Within r2SCAN on HSE06 geometries, a chromium-on-hafnium substitution in ordered Hf0.5Zr0.5O2 in No. 7 (polar orthorhombic phase, Hf and Zr in alternate (001) planes, charge -2, spin 2, about C1 symmetry, nucleus: Cr with 5 O at 2.05 to 2.28 Å, part of the defect and with the most spin) (remark: not checked against measurements) is found to have a CQ(⁵³Cr) of 20.0 MHz.